We ran r2SCAN on the (101) facet of Y₅NiAu₄ (P4/mmm) (slab thickness = 6.9 Å) and found that its average DOS within approximately ±0.2 eV of the Fermi level is 0.711 states/eV per atom. When a neutral Mg vacancy in MgTi2C (R-3m) (28-atom cell, from the pure elements) is calculated with r2SCAN+D3(BJ), the defect formation energy is 1.86 eV. When the (100) facet of AgCd₂GaO₄ (I4̄2m) (slab thickness = 5.1 Å) is calculated with SevenNet-l3i5 (machine-learned potential), the specific surface energy is 1.02 J m⁻². We ran PBEsol on the (0001) facet of ScIr₂Ga₄ (R3̄m) (slab thickness = 13.8 Å) and found that its specific surface energy is 1.47 J m⁻². When the (110) facet of RuH (Fm3̄m) (slab thickness = 7.0 Å) is calculated with PBEsol, the vacuum work function is 4.45 eV. When the (100) facet of Ca₂Pt₂Sn (Immm) (slab thickness = 8.9 Å) is calculated with r2SCAN+SOC, the average DOS within approximately ±0.2 eV of the Fermi level is 0.648 states/eV per atom. When BaAg₂ (P6/mmm) is calculated with PET-MAD-S 1.6 (machine-learned potential) (remark: without LO-TO splitting), the highest-frequency Γ mode without LO–TO splitting is 130 cm-1. We ran HSE06 on AgBS₂ (C2/c) (remark: doubtful: it relaxed to a cell whose proportions differ from the given one's by over 8%) and found that its volume is 21.6 Å³ per atom.